According to GAM, SrZnPt2Sn [I-4m2] has a density of states within about 0.2 eV of the Fermi level of 0.426 states/eV per atom.

According to BEEF-vdW, SrCaLa₂Pd₄As₄ [C2/m, No. 12] has a computed band gap of 0.00 eV.

According to r2SCAN, NiSn₃Pb [C222₁, No. 20] (remark: doubtful: the cell and its end members may not have kept one structure) has an energy of mixing from NiSn4 and NiPb4 in the I4/mmm structure of 11.12 meV/atom.

At the r2SCAN level, Sn₂CuO₂Cl₂ [C2/m, No. 12] shows a magnetic moment of 0.14 μB/atom.

At the PBEsol level, BaHfAs₂O₈ [C2/m, No. 12] shows a shear modulus (Hill average) of 32.18 GPa, a Young's modulus (Hill average) of 79.79 GPa, a Poisson's ratio (Hill average) of 0.240, a longitudinal speed of sound in a polycrystal of 4.251 km/s, a transverse speed of sound in a polycrystal of 2.487 km/s and an elastic Debye temperature of 327.2 K.

According to r2SCAN, CsK₂OCl [P4/mbm, No. 127] (in the unit cell of RbK₂OCl) has a lowest optical phonon at the zone centre (negative if imaginary) of -28.99 cm⁻¹.

According to PBEsol, Fr₂AuScBr₂Cl₄ [I4/mmm, No. 139] has a hole mass (harmonic mean over directions) of 0.760 m_e.

At the r2SCAN level, LiCa₂NSe [P4/mmm, No. 123] shows a volume of 18.4 Å³/atom.

At the HSE06 level, Ag3NbO4 [Imm2] shows a computed smallest direct gap of 1.869 eV.

According to HSE06, Cs2Ge2O3 [R-3m] has an electron effective mass of 0.30 m_e.

At the HSE06 level, Zn2Ge [Fm-3m] shows a density of states within about 0.2 eV of the Fermi level of 0.156 states/eV per atom, a mean Fermi velocity of 10.69 10⁵ m/s, a shear modulus (Hill average) of 26.12 GPa, a Young's modulus (Hill average) of 69.42 GPa, an elastic constant C11 of 91.88 GPa and an elastic constant C12 of 55.43 GPa.

According to r2SCAN, TiRu₂Ge [Fm-3m, No. 225] has a bulk modulus of 250 GPa.

At the r2SCAN level, Au3In [Pmmn] (at 9 GPa) shows a lowest optical phonon at the zone centre (negative if imaginary) of 51.54 cm⁻¹.

At the r2SCAN level, CsRbCaH₄ [I4mm, No. 107] (strained +1.5% in shear between [100] and [001]) (remark: without LO-TO splitting) shows a highest zone-center phonon of 1095 cm-1.

At the HSE06 level, RhPdO₂ delafossite (-3% uniaxial deformation along [11-20]) shows a lowest optical phonon at the zone centre (negative if imaginary) of 152.8 cm⁻¹.

According to MACE-MPA-0 (machine-learned potential), Co₂PdSn₄ [R-3m, No. 166] (+1.5% biaxial strain parallel to (0001)) has an energy relative to the unstrained cell of 3.833 meV/atom and a mean in-plane stress, positive in tension of 2.093 GPa.